Simulation summary

reconstructed amorphous InGaZnO<sub>4</sub> with OH, plus 1.7 HCl per nm², recoil ejection of Cl from the surface, outward normal impulse on an outermost chlorine atom bound to 1 surface gallium atom, 1.16 nm² simulation cell at 0 K / r2SCAN molecular dynamics (remark: not checked against measurements; a learned potential made the glass) / outward kinetic energy left to the Cl once it has escaped (estimated after a recoil of 5.369 eV) 0.21 eV / outward kinetic energy left to the Cl once it has escaped (estimated after a recoil of 6.73 eV) 1.72 eV
a-InZnO (In:Zn = 2:1), O atom (bonded to 3 In and 1 Zn; to 2 In and 1 Zn without the defect; 3.35 Å from the defect) at interstitial H (charge -1; as a hydroxyl; nearest metals Zn at 2.3 Å, In at 2.5 Å, In at 2.7 Å, In at 2.8 Å and In at 2.9 Å) / LAK on r2SCAN geometries (remark: such values missed their lab check; a learned potential made the glass; it may ionize in a larger cell; metals trap two of the electrons, and in HSE06 such forms are almost never as stable as charge +1) / quadrupole coupling C_Q of ¹⁷O -0.90 MHz
low-cristobalite SiO<sub>2</sub>(101) carrying 4.9 single (Q³) SiOH groups per 100 Å², reaction O-SiH3* + tBuOH → O-SiH2(OtBu)* + H2 (co-reactant's ligand exchange; following O-H* + SiH3(NiPr2) → O-SiH3* + HNiPr2; the grafted Si is bonded to one O of the surface), lateral cell size 1.63 nm² / transition-state theory on HSE06-D3(BJ)//r2SCAN+rVV10 with a CCSD(T) cluster correction (remark: r2SCAN+rVV10 missed its lab check on barriers; a higher saddle may lie on the way) / log10 of the rate constant of crossing the barrier in s⁻¹ (from the adsorbed state, 100 °C) -12.1 / log10 of the rate constant of crossing the barrier in s⁻¹ (from the adsorbed state, 200 °C) -7.2 / log10 of the rate constant of crossing the barrier in s⁻¹ (from the adsorbed state, 300 °C) -4.1 / log10 of the rate constant of crossing the barrier in s⁻¹ (from the adsorbed state, 400 °C) -1.8
substitutional Cu on the Al sublattice at the Al<sub>3</sub>Sc(111)/N-terminated wurtzite AlN(000-1) coincidence interface, solute on an Al site, 3.2 Å from the interface, 1.16 nm²/solute, 4:13 matched surface cells, rotated 13.9°, AlN strained by 3.2%/3.2% / DFT-r2SCAN (remark: not checked against measurements; an idealized interface, with no sites tried inside the AlN) / segregation energy from a substitutional site in bulk Al3Sc (negative if bound) 0.02 eV